Simulation summary

With r²SCAN+D3(BJ), we obtain for the (11-20) surface of Zn2STe in P3m1 (8.1 Å film) an ionization energy of 5.71 eV.

With DFT (LDA), we obtain for a slab model of the (100) surface of RuNi (~8 Å thick ({111} of the parent cubic lattice), outermost Ni replaced by Co) (remark: doubtful) a largest spin moment on one atom of 1.190 μB.